DFT results

the rupture of the Nb–N bond of NbO(OH)2-NHNbO(OH)2 (a molecular model of the oxidised surface of niobium nitride) by the OH⁻ anion in water (microsolvated by 3 additional H2O, c(etchant) = 1 mol/L, bond hydrolysis) was studied in r2SCAN-D4/SMD//B3LYP-D4 (remark: this method missed its lab check; includes the metal's uptake of water; the metal may hold too few waters; forms with a further bridge, which can be much lower, were left out), where its Gibbs energy of the reactant complex relative to the separated reactants (25 °C) equals -119.6 kJ/mol, its Gibbs energy of the transition state relative to the separated reactants (Nb-N breaks, 25 °C) equals -70.7 kJ/mol and its Gibbs energy of the product complex relative to the separated reactants (25 °C) equals -153.7 kJ/mol.
the hydrolysis of the Si-H bond of Si(SiH3)(SnH3)(OH)-H (SiGeSn cluster model) in water (in neat water with 3 additional explicit waters, direct route without adduct formation) was studied in r2SCAN-D4/SMD//B3LYP-D4 (remark: this method missed its lab check), where its Gibbs energy of the reactant complex relative to the separated reactants (25 °C) equals 10.1 kJ/mol, its Gibbs energy of the transition state relative to the separated reactants (Si-O forms, Si-H breaks and 3 H transfers, 25 °C) equals 89.1 kJ/mol and its Gibbs energy of the product complex relative to the separated reactants (25 °C) equals -67.5 kJ/mol.
Within ωB97M-V/C-PCM//B3LYP-D4, the aqueous cleavage of the Si-C bond of Si(OH)3-C2H5 (a cluster model of a low-k film, as made or after a plasma) by HF (explicit solvation by 3 further H2O, 1 mol dm⁻³ etchant, by an associative mechanism) (remark: this method missed its lab check) is found to have a Gibbs energy of the reactant complex relative to the separated reactants (25 °C) of 20.1 kJ/mol, a Gibbs energy of the first transition state relative to the separated reactants (Si-F forms and H transfer, 25 °C) of 77.3 kJ/mol, a Gibbs energy of the intermediate relative to the separated reactants (adduct, 25 °C) of 72.9 kJ/mol, a Gibbs energy of the second transition state relative to the separated reactants (Si-C breaks and H transfer, 25 °C) of 162.4 kJ/mol and a Gibbs energy of the product complex relative to the separated reactants (25 °C) of -97.7 kJ/mol.
Within ωB97M-V/SMD//B3LYP-D4, the aqueous cleavage of the Si-O bond of Si(OH)2F-OSiH3 (a cluster model of SiO2) by acid hydrolysis with H3O⁺ (3 further explicit waters, etchant at 1 mol/L, associative path) (remark: this method missed its lab check; probably too high, as the hydronium must stay beside the bond) is found to have a Gibbs energy of the reactant complex relative to the separated reactants (25 °C) of 31.7 kJ/mol, a Gibbs energy of the first intermediate relative to the separated reactants (adduct, 25 °C) of 59.5 kJ/mol, a Gibbs energy of the second transition state relative to the separated reactants (2 H transfers, 25 °C) of 85.7 kJ/mol, a Gibbs energy of the second intermediate relative to the separated reactants (adduct, 25 °C) of 76.8 kJ/mol, a Gibbs energy of the third transition state relative to the separated reactants (Si-O breaks, 25 °C) of 79.1 kJ/mol and a Gibbs energy of the product complex relative to the separated reactants (25 °C) of 56.5 kJ/mol.
the oxidative attack of H2O2 on the Ge–Si bond of the GeF3–SiH3 cluster model of SiGe in water (3 extra explicit H2O, [etchant] = 1 M, multistep oxidation pathway) was studied in PBE0-D3(BJ)/SMD//B3LYP-D4 (remark: this method missed its lab check), where its Gibbs energy of the reactant complex relative to the separated reactants (25 °C) equals 25.1 kJ/mol, its Gibbs energy of the intermediate relative to the separated reactants (with the bond broken and nothing in its place, 25 °C) equals -41.3 kJ/mol, its Gibbs energy of the second transition state relative to the separated reactants (Ge-O forms, O-O breaks and H transfer, 25 °C) equals 2.3 kJ/mol and its Gibbs energy of the product complex relative to the separated reactants (25 °C) equals -420.1 kJ/mol.
Within ωB97M-V/C-PCM//B3LYP-D4, the aqueous-phase scission of the Si-C linkage by F⁻ in the Si(OH)3-CH3 cluster representing a low-κ organosilicate dielectric (explicit solvation by 3 further H2O, 1 mol dm⁻³ etchant, by an associative mechanism) (remark: this method missed its lab check) is found to have a Gibbs energy of the reactant complex relative to the separated reactants (25 °C) of 1.1 kJ/mol, a Gibbs energy of the first transition state relative to the separated reactants (Si-F forms, 25 °C) of 52.4 kJ/mol, a Gibbs energy of the intermediate relative to the separated reactants (adduct, 25 °C) of 40.9 kJ/mol, a Gibbs energy of the second transition state relative to the separated reactants (Si-C breaks and H transfer, 25 °C) of 150.0 kJ/mol and a Gibbs energy of the product complex relative to the separated reactants (25 °C) of -63.2 kJ/mol.
Within ωB97M-V/SMD//B3LYP-D4, neutral Si–C bond hydrolysis in Si(NH2)3–CH2SiH3 (SiCN cluster model) in water (+3 explicit H2O, pure H2O, associative) (remark: this method missed its lab check) is found to have a Gibbs energy of the reactant complex relative to the separated reactants (25 °C) of 9.4 kJ/mol, a Gibbs energy of the first transition state relative to the separated reactants (Si-O forms, 25 °C) of 74.6 kJ/mol, a Gibbs energy of the first intermediate relative to the separated reactants (adduct, 25 °C) of -7.2 kJ/mol, a Gibbs energy of the second transition state relative to the separated reactants (Si-O forms and 2 H transfers, 25 °C) of 82.1 kJ/mol, a Gibbs energy of the second intermediate relative to the separated reactants (adduct, 25 °C) of 11.4 kJ/mol and a Gibbs energy of the third transition state relative to the separated reactants (Si-C breaks and H transfer, 25 °C) of 104.9 kJ/mol.
Within ωB97M-V/SMD//B3LYP-D4, In–As bond cleavage in InCl2(H2O)-AsH2 (a cluster model of InAs) by OH⁻ in aqueous solution (microsolvated by 3 additional H2O, c(etchant) = 1 mol/L, bond hydrolysis) (remark: this method missed its lab check; includes the metal's uptake of water; the metal may hold too few waters) is found to have a Gibbs energy of the reactant complex relative to the separated reactants (25 °C) of -41.2 kJ/mol, a Gibbs energy of the first transition state relative to the separated reactants (3 H transfers, 25 °C) of 73.6 kJ/mol, a Gibbs energy of the intermediate relative to the separated reactants (with the bond whole and no new group other than water on the metal, 25 °C) of 7.6 kJ/mol, a Gibbs energy of the second transition state relative to the separated reactants (In-As breaks, 25 °C) of 8.2 kJ/mol and a Gibbs energy of the product complex relative to the separated reactants (25 °C) of 1.1 kJ/mol.
Within ωB97M-V/SMD//B3LYP-D4, Si–O bond cleavage in Si(OSiH3)3-OH (a cluster model of SiO2) by H2F3⁻ in aqueous solution (explicit solvation by 3 further H2O, 1 mol dm⁻³ etchant, by an associative mechanism) (remark: this method missed its lab check) is found to have a Gibbs energy of the reactant complex relative to the separated reactants (25 °C) of 28.7 kJ/mol, a Gibbs energy of the first transition state relative to the separated reactants (Si-F forms and H transfer, 25 °C) of 48.4 kJ/mol, a Gibbs energy of the intermediate relative to the separated reactants (adduct, 25 °C) of 24.5 kJ/mol, a Gibbs energy of the second transition state relative to the separated reactants (Si-O breaks, 25 °C) of 34.2 kJ/mol and a Gibbs energy of the product complex relative to the separated reactants (25 °C) of -2.2 kJ/mol.
Within ωB97M-V/SMD//B3LYP-D4, the oxidation of the Si-Si bond in the silicon cluster model SiH2(SiH3)-SiH3 by aqueous H2O2/HF (3 additional explicit water molecules, 1 M preassociated etchant, single-step oxidation) (remark: this method missed its lab check) is found to have a Gibbs energy of the reactant complex relative to the separated reactants (25 °C) of 28.3 kJ/mol, a Gibbs energy of the transition state relative to the separated reactants (2 Si-O bonds form, Si-Si breaks, O-O breaks and 2 H transfers, 25 °C) of 129.9 kJ/mol and a Gibbs energy of the product complex relative to the separated reactants (25 °C) of -467.3 kJ/mol.
aqueous Ge-H bond hydrolysis in GeH(GeH3)F-H (a Ge model cluster) (+3 explicit H2O, pure H2O, associative) was studied in PBE0-D3(BJ)/SMD//B3LYP-D4 (remark: this method missed its lab check), where its Gibbs energy of the reactant complex relative to the separated reactants (25 °C) equals 21.4 kJ/mol, its Gibbs energy of the intermediate relative to the separated reactants (adduct, 25 °C) equals 18.7 kJ/mol, its Gibbs energy of the second transition state relative to the separated reactants (Ge-H breaks and 4 H transfers, 25 °C) equals 128.3 kJ/mol and its Gibbs energy of the product complex relative to the separated reactants (25 °C) equals 4.2 kJ/mol.
HF-mediated B–O bond cleavage of [BF(OH)2-OH]⁻ in water (reactants plus 3 explicit H2O, etchant conc. 1 M, dissociative mechanism) was studied in ωB97M-V/C-PCM//B3LYP-D4 (remark: this method missed its lab check), where its Gibbs energy of the reactant complex relative to the separated reactants (25 °C) equals -11.0 kJ/mol, its Gibbs energy of the first transition state relative to the separated reactants (B-O breaks, 25 °C) equals 15.2 kJ/mol, its Gibbs energy of the intermediate relative to the separated reactants (with the bond broken and nothing in its place, 25 °C) equals -18.6 kJ/mol, its Gibbs energy of the second transition state relative to the separated reactants (B-F forms, 25 °C) equals 13.0 kJ/mol and its Gibbs energy of the product complex relative to the separated reactants (25 °C) equals -33.3 kJ/mol.
Within r2SCAN-D4/SMD//B3LYP-D4, the aqueous cleavage of the Si-Cl bond of SiCl2(OH)-Cl by HF2⁻ (3 further explicit waters, etchant at 1 mol/L, associative path) (remark: this method missed its lab check) is found to have a Gibbs energy of the reactant complex relative to the separated reactants (25 °C) of 6.7 kJ/mol, a Gibbs energy of the first transition state relative to the separated reactants (Si-F forms and H transfer, 25 °C) of 27.6 kJ/mol, a Gibbs energy of the intermediate relative to the separated reactants (adduct, 25 °C) of -27.8 kJ/mol, a Gibbs energy of the second transition state relative to the separated reactants (Si-Cl breaks, 25 °C) of -14.6 kJ/mol and a Gibbs energy of the product complex relative to the separated reactants (25 °C) of -84.4 kJ/mol.
Within LC-ωPBE-D3(BJ)/SMD//B3LYP-D4, the aqueous cleavage of the Si-Si bond of SiH(SiH3)2-SiH3 (a cluster model of silicon) by HCl (3 further explicit waters, etchant at 1 mol/L, its parts already together, direct path with no adduct) (remark: this method missed its lab check) is found to have a Gibbs energy of the reactant complex relative to the separated reactants (25 °C) of 27.7 kJ/mol, a Gibbs energy of the transition state relative to the separated reactants (Si-Cl forms, Si-Si breaks and H transfer, 25 °C) of 146.7 kJ/mol and a Gibbs energy of the product complex relative to the separated reactants (25 °C) of -9.6 kJ/mol.
Within r2SCAN-D4/SMD//B3LYP-D4, the aqueous cleavage of the Si-C bond of Si(OH)3-CH2NH2 (a cluster model of a low-k film, as made or after a plasma) by HF (3 further explicit waters, etchant at 1 mol/L, associative path) (remark: this method missed its lab check) is found to have a Gibbs energy of the reactant complex relative to the separated reactants (25 °C) of -43.8 kJ/mol, a Gibbs energy of the first transition state relative to the separated reactants (Si-F forms, 25 °C) of -13.0 kJ/mol, a Gibbs energy of the intermediate relative to the separated reactants (adduct, 25 °C) of -30.9 kJ/mol, a Gibbs energy of the second transition state relative to the separated reactants (Si-C breaks and H transfer, 25 °C) of 70.5 kJ/mol and a Gibbs energy of the product complex relative to the separated reactants (25 °C) of -140.7 kJ/mol.
the aqueous oxidation of the Ge-H bond of GeH(SiH3)2-H (a cluster model of SiGe) by peracetic acid (3 further explicit waters, etchant at 1 mol/L, one-step oxidation) was studied in LC-ωPBE-D3(BJ)/SMD//B3LYP-D4 (remark: this method missed its lab check), where its Gibbs energy of the reactant complex relative to the separated reactants (25 °C) equals 22.1 kJ/mol, its Gibbs energy of the transition state relative to the separated reactants (Ge-O forms, H-O forms, Ge-H breaks, O-O breaks and 2 H transfers, 25 °C) equals 151.5 kJ/mol and its Gibbs energy of the product complex relative to the separated reactants (25 °C) equals -335.0 kJ/mol.